## Pu3SeI7 in P3m1
r2SCAN+rVV10 results
average volume of plutonium atoms by Bader partitioning: 22.6 Å^3
average volume of selenium atoms by Bader partitioning: 40.5 Å^3
average volume of iodine atoms by Bader partitioning: 50.1 Å^3

## Zr4CrZn3 in P4/mmm
r²SCAN results
average volume of zirconium atoms by Bader partitioning: 16.8 Å^3
average volume of chromium atoms by Bader partitioning: 19.9 Å^3
average volume of zinc atoms by Bader partitioning: 19.9 Å^3

## La2CrPd3As4 in P-4m2
r²SCAN results
average volume of lanthanum atoms by Bader partitioning: 22.1 Å^3
average volume of chromium atoms by Bader partitioning: 14.1 Å^3
average volume of palladium atoms by Bader partitioning: 19.1 Å^3
average volume of arsenic atoms by Bader partitioning: 20.8 Å^3

## Y4Bi2SbAs in P2/m
r2SCAN+rVV10 results
average volume of yttrium atoms by Bader partitioning: 16.8 Å^3
average volume of bismuth atoms by Bader partitioning: 43.2 Å^3
average volume of antimony atoms by Bader partitioning: 41.5 Å^3
average volume of arsenic atoms by Bader partitioning: 36.7 Å^3

## RhIr2Sn4 in R-3m
r²SCAN results
average volume of rhodium atoms by Bader partitioning: 19.4 Å^3
average volume of iridium atoms by Bader partitioning: 23.1 Å^3
average volume of tin atoms by Bader partitioning: 19.1 Å^3

## Ca3Ni4As4 in Immm
r²SCAN results
average volume of calcium atoms by Bader partitioning: 13.2 Å^3
average volume of nickel atoms by Bader partitioning: 15.6 Å^3
average volume of arsenic atoms by Bader partitioning: 23.2 Å^3

## PrCuSe2 in P21/c
r²SCAN results
average volume of praseodymium atoms by Bader partitioning: 20.1 Å^3
average volume of copper atoms by Bader partitioning: 14.2 Å^3
average volume of selenium atoms by Bader partitioning: 28.6 Å^3

## Ir2CuGe in Fm-3m
r²SCAN results
average volume of iridium atoms by Bader partitioning: 16.6 Å^3
average volume of copper atoms by Bader partitioning: 9.4 Å^3
average volume of germanium atoms by Bader partitioning: 10.7 Å^3